DFT results

We ran PBEsol on In2O3 [C2/m] (-2% biaxial strain in the (100) plane) and found that its total energy per atom referenced to zero strain is 8.777 meV/atom and its mean in-plane normal stress in the tension-positive convention is -5.216 GPa.
We ran WC on rhombohedral BaTiO<sub>3</sub> ((0001) biaxial strain, ε = -1.5%) and found that its total energy per atom referenced to zero strain is 6.235 meV/atom and its mean in-plane normal stress in the tension-positive convention is -5.364 GPa.
We ran SevenNet-l3i5 (machine-learned potential) on RuCuAl4 [I422] (+1% uniaxial strain along [110]) and found that its total energy per atom referenced to zero strain is 0.456 meV/atom and its σ (uniaxial, tension positive) is 0.928 GPa.
When rhombohedral Al2GaInO6 [R3] (uniaxially strained by +4.5% along [1-100], zero transverse strain) is calculated with PBE, the total energy per atom referenced to zero strain is 20.60 meV/atom and the σ (uniaxial, tension positive) is 13.73 GPa.
When CoCu<sub>2</sub>Al<sub>2</sub> [R3m] ((0001) biaxial strain, ε = +1%) is calculated with PET-OMat-S (machine-learned potential), the total energy per atom referenced to zero strain is 1.788 meV/atom and the mean in-plane normal stress in the tension-positive convention is 2.129 GPa.
We ran MACE-MPA-0+D3(BJ) (machine-learned potential) on In<sub>2</sub>Ga<sub>2</sub>SbP<sub>3</sub> [Cmm2] (applied [100]–[010] shear of +5.4%) and found that its total energy per atom referenced to zero strain is 4.409 meV/atom and its shearing stress is 1.039 GPa.
We ran MACE-MPA-0 (machine-learned potential) on MnCoSb4 [P2/m] (+1% uniaxial strain along [100]) and found that its total energy per atom referenced to zero strain is 0.490 meV/atom and its σ (uniaxial, tension positive) is 0.749 GPa.
We ran PBEsol on Sr<sub>2</sub>AlNbO<sub>6</sub> [P4/mmm] ((100) biaxial strain, ε = -1%) and found that its total energy per atom referenced to zero strain is 3.007 meV/atom and its mean in-plane normal stress in the tension-positive convention is -3.886 GPa.
When GeS [R3m] ((0001) biaxial strain, ε = +0.75%) is calculated with PBE, the total energy per atom referenced to zero strain is 0.742 meV/atom and the mean in-plane normal stress in the tension-positive convention is 0.750 GPa.
When Hf<sub>3</sub>TiO<sub>8</sub> [I-42m] (-1.2% uniaxial strain parallel to [110]) is calculated with PET-MAD-S 1.6 (machine-learned potential), the total energy per atom referenced to zero strain is 0.341 meV/atom and the σ (uniaxial, tension positive) is -0.678 GPa.
When ZrMoP<sub>2</sub> [Imm2] (+1.5% uniaxial strain parallel to [001]) is calculated with PET-OMAD-S (machine-learned potential), the total energy per atom referenced to zero strain is 1.938 meV/atom and the σ (uniaxial, tension positive) is 2.562 GPa.
We ran rSCAN on Fe<sub>5</sub>CoNi<sub>2</sub>B<sub>8</sub> [Pm] (+2% uniaxial strain parallel to [100]) (remark: doubtful) and found that its total energy per atom referenced to zero strain is 2.668 meV/atom and its σ (uniaxial, tension positive) is 5.552 GPa.
When Ti<sub>3</sub>Mo<sub>3</sub>Al<sub>4</sub> [Amm2] (applied [001]–[100] shear of +2.25%) is calculated with MACE-MPA-0 (machine-learned potential), the total energy per atom referenced to zero strain is 2.307 meV/atom and the shearing stress is 2.068 GPa.
When wurtzite SiGe [P6<sub>3</sub>mc] (+1% uniaxial strain parallel to [1-100]) is calculated with PET-MAD-S 1.6 (machine-learned potential), the total energy per atom referenced to zero strain is 0.797 meV/atom and the σ (uniaxial, tension positive) is 1.240 GPa.
When rhombohedral Bi (-3% uniaxial strain parallel to [1-100]) is calculated with PW91, the total energy per atom referenced to zero strain is 5.305 meV/atom and the σ (uniaxial, tension positive) is -1.446 GPa.
When MnFeCoNi5 [Pmm2] (+2.4% biaxial strain in the (001) plane) is calculated with PET-OMat-S (machine-learned potential), the total energy per atom referenced to zero strain is 7.212 meV/atom and the mean in-plane normal stress in the tension-positive convention is 4.146 GPa.
When HfPtS<sub>4</sub> [P2/m] ((100) biaxial strain, ε = +1%) is calculated with PET-OMAD-S+D3(BJ) (machine-learned potential), the total energy per atom referenced to zero strain is 1.602 meV/atom and the mean in-plane normal stress in the tension-positive convention is 1.362 GPa.
We ran PET-OMat-S (machine-learned potential) on LaLuO<sub>3</sub> [P3m1] (+1.5% uniaxial strain parallel to [11-20]) and found that its total energy per atom referenced to zero strain is -0.388 meV/atom and its σ (uniaxial, tension positive) is -0.403 GPa.
When Rb<sub>3</sub>Cl<sub>2</sub>Br [P-6m2] (+2.4% uniaxial strain parallel to [0001]) is calculated with MACE-MPA-0 (machine-learned potential), the total energy per atom referenced to zero strain is 2.021 meV/atom and the σ (uniaxial, tension positive) is 0.700 GPa.
We ran PBEsol on Re<sub>2</sub>N<sub>3</sub>F<sub>3</sub> [C2] (+1.5% [001] uniaxial strain, lateral dimensions fixed) and found that its total energy per atom referenced to zero strain is 1.460 meV/atom and its σ (uniaxial, tension positive) is 3.120 GPa.
When W<sub>4</sub>GaS<sub>8</sub> [F-43m] ((001) biaxial strain, ε = +1.5%) is calculated with PET-OMAD-S (machine-learned potential), the total energy per atom referenced to zero strain is 3.958 meV/atom and the mean in-plane normal stress in the tension-positive convention is 2.321 GPa.
When SnGeSiSe<sub>6</sub> [P2] (under biaxial strain of +1.6% in the (100) plane, other dimensions fixed) is calculated with PBEsol, the total energy per atom referenced to zero strain is 3.561 meV/atom and the mean in-plane normal stress in the tension-positive convention is 1.012 GPa.
We ran CHGNet 0.3.0 (machine-learned potential) on Li8VO6 [R-3] (+2.25% biaxial strain in the (0001) plane) and found that its total energy per atom referenced to zero strain is 4.279 meV/atom and its mean in-plane normal stress in the tension-positive convention is 3.495 GPa.
When Al<sub>2</sub>PAs [R3m] ((0001) biaxial strain, ε = -1.2%) is calculated with LDA, the total energy per atom referenced to zero strain is 3.497 meV/atom and the mean in-plane normal stress in the tension-positive convention is -2.226 GPa.
We ran PBEsol on tetragonal Hf2SrBaO6 [P4/mmm] ((110) biaxial strain, ε = -0.8%) and found that its total energy per atom referenced to zero strain is 0.947 meV/atom and its mean in-plane normal stress in the tension-positive convention is -2.884 GPa.
We ran SevenNet-l3i5 (machine-learned potential) on Sn<sub>2</sub>Si<sub>2</sub>CGe<sub>3</sub> [Amm2] (+0.5% uniaxial strain parallel to [010]) (remark: doubtful: it relaxed to a cell whose proportions differ from the given one's by over 8%) and found that its total energy per atom referenced to zero strain is 0.071 meV/atom and its σ (uniaxial, tension positive) is 0.201 GPa.
We ran MACE-MPA-0 (machine-learned potential) on Ru3Ni5Ge2Si2 [P3m1] (+0.8% biaxial strain in the (0001) plane) and found that its total energy per atom referenced to zero strain is 1.896 meV/atom and its mean in-plane normal stress in the tension-positive convention is 3.061 GPa.
When PtCu [P3m1] (under biaxial strain of +2.25% in the (0001) plane, other dimensions fixed) is calculated with MEAM (force field), the total energy per atom referenced to zero strain is 19.45 meV/atom and the mean in-plane normal stress in the tension-positive convention is 9.341 GPa.
When NiPd [P-3m1] (-2.25% uniaxial strain parallel to [1-100]) is calculated with PET-OMat-S (machine-learned potential), the total energy per atom referenced to zero strain is 3.399 meV/atom and the σ (uniaxial, tension positive) is -3.584 GPa.
When Li8GeO6 [R-3] (+0.8% biaxial strain in the (0001) plane) is calculated with PBEsol, the total energy per atom referenced to zero strain is 0.516 meV/atom and the mean in-plane normal stress in the tension-positive convention is 1.807 GPa.
When Al<sub>2</sub>NP [R3m] ((0001) biaxial strain, ε = -3%) is calculated with MACE-MPA-0 (machine-learned potential), the total energy per atom referenced to zero strain is 17.77 meV/atom and the mean in-plane normal stress in the tension-positive convention is -6.218 GPa.
When rock-salt YN ((001) biaxial strain, ε = -1.6%) is calculated with PET-OMat-S (machine-learned potential), the total energy per atom referenced to zero strain is 8.512 meV/atom and the mean in-plane normal stress in the tension-positive convention is -6.008 GPa.